V₂OF₅ [P1, triclinic] by r2SCAN+U -> ratio of bulk to shear moduli (K/G) 0.68, speed of longitudinal sound waves 4.92 km s⁻¹, S-wave velocity VS 3.47 km s⁻¹, mean sound speed 3.77 km s⁻¹, Debye temp. 483 K, minimum lattice thermal conductivity κ_min 1.2 W m-1 K-1
CdZn₇Se₈ [F4̄3m, cubic] by r2SCAN -> ratio of bulk to shear moduli (K/G) 2.32, speed of longitudinal sound waves 4.31 km s⁻¹, S-wave velocity VS 2.26 km s⁻¹, mean sound speed 2.52 km s⁻¹, Debye temp. 262 K, minimum lattice thermal conductivity κ_min 0.60 W m-1 K-1
Hf2TiNi4Sb4 [I-42m] by r2SCAN -> ratio of bulk to shear moduli (K/G) 1.72, speed of longitudinal sound waves 4.97 km s⁻¹, S-wave velocity VS 2.84 km s⁻¹, mean sound speed 3.16 km s⁻¹, Debye temp. 350 K, minimum lattice thermal conductivity κ_min 0.82 W m-1 K-1
CaPdSeO₆ [P312, trigonal] by r2SCAN -> ratio of bulk to shear moduli (K/G) 2.02, speed of longitudinal sound waves 6.41 km s⁻¹, S-wave velocity VS 3.50 km s⁻¹, mean sound speed 3.90 km s⁻¹, Debye temp. 506 K, minimum lattice thermal conductivity κ_min 1.4 W m-1 K-1
Ba₂CoAgN [P4/mmm, tetragonal] by r2SCAN (remark: metallic, and in good metals electrons carry most of the heat) -> ratio of bulk to shear moduli (K/G) 1.97, speed of longitudinal sound waves 3.83 km s⁻¹, S-wave velocity VS 2.11 km s⁻¹, mean sound speed 2.35 km s⁻¹, Debye temp. 242 K, minimum lattice thermal conductivity κ_min 0.53 W m-1 K-1
Zn₂FeAl₃O₈ [R3̄m, rhombohedral] by r2SCAN+U -> ratio of bulk to shear moduli (K/G) 2.02, speed of longitudinal sound waves 8.38 km s⁻¹, S-wave velocity VS 4.57 km s⁻¹, mean sound speed 5.10 km s⁻¹, Debye temp. 711 K, minimum lattice thermal conductivity κ_min 2.1 W m-1 K-1
C₂₈H₂₈N₄O₂S₂ [P1̄, triclinic] by r2SCAN+rVV10 -> ratio of bulk to shear moduli (K/G) 2.91, speed of longitudinal sound waves 3.57 km s⁻¹, S-wave velocity VS 1.73 km s⁻¹, mean sound speed 1.95 km s⁻¹, Debye temp. 273 K, minimum lattice thermal conductivity κ_min 0.87 W m-1 K-1
SrZnGa2Al [I-4m2] by r2SCAN (remark: metallic, and in good metals electrons carry most of the heat) -> ratio of bulk to shear moduli (K/G) 1.24, speed of longitudinal sound waves 4.98 km s⁻¹, S-wave velocity VS 3.11 km s⁻¹, mean sound speed 3.43 km s⁻¹, Debye temp. 373 K, minimum lattice thermal conductivity κ_min 0.83 W m-1 K-1
TaFe₄ [I4/m, tetragonal] by r2SCAN (remark: metallic, and in good metals electrons carry most of the heat) -> ratio of bulk to shear moduli (K/G) 2.74, speed of longitudinal sound waves 5.06 km s⁻¹, S-wave velocity VS 2.51 km s⁻¹, mean sound speed 2.81 km s⁻¹, Debye temp. 358 K, minimum lattice thermal conductivity κ_min 1.0 W m-1 K-1
NiPtAs₄ [P2₁/c, monoclinic] by r2SCAN (remark: metallic, and in good metals electrons carry most of the heat) -> ratio of bulk to shear moduli (K/G) 1.56, speed of longitudinal sound waves 5.30 km s⁻¹, S-wave velocity VS 3.12 km s⁻¹, mean sound speed 3.45 km s⁻¹, Debye temp. 400 K, minimum lattice thermal conductivity κ_min 0.97 W m-1 K-1
YSe [P6₃/mmc, hexagonal] by r2SCAN (remark: metallic, and in good metals electrons carry most of the heat) -> ratio of bulk to shear moduli (K/G) 1.85, speed of longitudinal sound waves 4.99 km s⁻¹, S-wave velocity VS 2.80 km s⁻¹, mean sound speed 3.11 km s⁻¹, Debye temp. 321 K, minimum lattice thermal conductivity κ_min 0.71 W m-1 K-1
Sr₂Pt₂Ge [Fdd2, orthorhombic] by r2SCAN (remark: metallic, and in good metals electrons carry most of the heat) -> ratio of bulk to shear moduli (K/G) 2.36, speed of longitudinal sound waves 3.49 km s⁻¹, S-wave velocity VS 1.82 km s⁻¹, mean sound speed 2.04 km s⁻¹, Debye temp. 211 K, minimum lattice thermal conductivity κ_min 0.48 W m-1 K-1
Pd₆AgAu₂ [C2/m, monoclinic] by r2SCAN (remark: metallic, and in good metals electrons carry most of the heat) -> ratio of bulk to shear moduli (K/G) 3.70, speed of longitudinal sound waves 4.12 km s⁻¹, S-wave velocity VS 1.84 km s⁻¹, mean sound speed 2.07 km s⁻¹, Debye temp. 246 K, minimum lattice thermal conductivity κ_min 0.69 W m-1 K-1
ZnSnAsP [Cc] by r2SCAN -> ratio of bulk to shear moduli (K/G) 1.71, speed of longitudinal sound waves 4.89 km s⁻¹, S-wave velocity VS 2.80 km s⁻¹, mean sound speed 3.11 km s⁻¹, Debye temp. 322 K, minimum lattice thermal conductivity κ_min 0.70 W m-1 K-1
C18H10N4O4Zn [P-1] by r2SCAN+rVV10 -> ratio of bulk to shear moduli (K/G) 3.40, speed of longitudinal sound waves 4.09 km s⁻¹, S-wave velocity VS 1.88 km s⁻¹, mean sound speed 2.12 km s⁻¹, Debye temp. 294 K, minimum lattice thermal conductivity κ_min 0.95 W m-1 K-1
SrCaCu₂P₂ [P3̄m1, trigonal] by r2SCAN -> ratio of bulk to shear moduli (K/G) 1.40, speed of longitudinal sound waves 5.76 km s⁻¹, S-wave velocity VS 3.48 km s⁻¹, mean sound speed 3.85 km s⁻¹, Debye temp. 426 K, minimum lattice thermal conductivity κ_min 0.98 W m-1 K-1
TiMnRh₆ [P4/mmm, tetragonal] by r2SCAN (remark: metallic, and in good metals electrons carry most of the heat) -> ratio of bulk to shear moduli (K/G) 1.87, speed of longitudinal sound waves 6.09 km s⁻¹, S-wave velocity VS 3.40 km s⁻¹, mean sound speed 3.79 km s⁻¹, Debye temp. 469 K, minimum lattice thermal conductivity κ_min 1.2 W m-1 K-1
Ba7Fe(BO3)6 [R-3] by r2SCAN+U (remark: metallic, and in good metals electrons carry most of the heat) -> ratio of bulk to shear moduli (K/G) 2.54, speed of longitudinal sound waves 4.59 km s⁻¹, S-wave velocity VS 2.33 km s⁻¹, mean sound speed 2.61 km s⁻¹, Debye temp. 317 K, minimum lattice thermal conductivity κ_min 0.85 W m-1 K-1
YIrC₂ [Amm2, orthorhombic] by r2SCAN (remark: metallic, and in good metals electrons carry most of the heat) -> ratio of bulk to shear moduli (K/G) 2.23, speed of longitudinal sound waves 5.44 km s⁻¹, S-wave velocity VS 2.88 km s⁻¹, mean sound speed 3.22 km s⁻¹, Debye temp. 402 K, minimum lattice thermal conductivity κ_min 1.1 W m-1 K-1
FeAu₂ [I4/mmm, tetragonal] by r2SCAN (remark: metallic, and in good metals electrons carry most of the heat) -> ratio of bulk to shear moduli (K/G) 4.64, speed of longitudinal sound waves 3.50 km s⁻¹, S-wave velocity VS 1.43 km s⁻¹, mean sound speed 1.62 km s⁻¹, Debye temp. 192 K, minimum lattice thermal conductivity κ_min 0.56 W m-1 K-1
MnSnGeO₆ [P4₂nm, tetragonal] by r2SCAN+U -> ratio of bulk to shear moduli (K/G) 1.90, speed of longitudinal sound waves 7.98 km s⁻¹, S-wave velocity VS 4.44 km s⁻¹, mean sound speed 4.94 km s⁻¹, Debye temp. 678 K, minimum lattice thermal conductivity κ_min 2.0 W m-1 K-1
Ti₄C₂S [Cmcm, orthorhombic] by r2SCAN (remark: metallic, and in good metals electrons carry most of the heat) -> ratio of bulk to shear moduli (K/G) 1.80, speed of longitudinal sound waves 8.28 km s⁻¹, S-wave velocity VS 4.68 km s⁻¹, mean sound speed 5.21 km s⁻¹, Debye temp. 671 K, minimum lattice thermal conductivity κ_min 1.8 W m-1 K-1
TiF₄ [P2₁/c, monoclinic] by r2SCAN+rVV10 -> ratio of bulk to shear moduli (K/G) 1.29, speed of longitudinal sound waves 4.13 km s⁻¹, S-wave velocity VS 2.55 km s⁻¹, mean sound speed 2.81 km s⁻¹, Debye temp. 363 K, minimum lattice thermal conductivity κ_min 0.97 W m-1 K-1
Sc8Ga2Sn [C2/m] by r2SCAN (remark: metallic, and in good metals electrons carry most of the heat) -> ratio of bulk to shear moduli (K/G) 1.97, speed of longitudinal sound waves 5.22 km s⁻¹, S-wave velocity VS 2.87 km s⁻¹, mean sound speed 3.20 km s⁻¹, Debye temp. 340 K, minimum lattice thermal conductivity κ_min 0.78 W m-1 K-1